| compound | space group | system | method | remark | result |
|---|---|---|---|---|---|
| ordered In0.5Al0.5As0.75Sb0.25 | C2 | - | PBEsol | - | directionally averaged hole effective mass (harmonic mean) 0.091 m_0 |
| In2AlBN4 | P3m1 | superlattice period 1 + 1 | vdW-DF-cx | - | V/N 11.8 A^3/atom |
| Li4ZnFeO4 | P-3m1 | superlattice period 2 + 2 | PBEsol | - | formation energy per atom -1.59 eV/atom |
| ZrNbCN | P4/nmm | superlattice period 2 + 2 | PBE | doubtful: it includes the strain energy of another functional's geometry | formation energy per atom -1.21 eV/atom |